We ran r2SCAN meta-GGA on D019 CeAl₃ and found that its hyperbolic bandwidth is 0.00 eV and its mean imaginary part of the interband dielectric function from 800 to 2500 nm is 42. We ran r2SCAN+rVV10 on triclinic C₆H₁₈MgN₄O₁₂S₂ (space group P1̄, No. 2) and found that its splitting of the top two valence bands is 0.27 eV.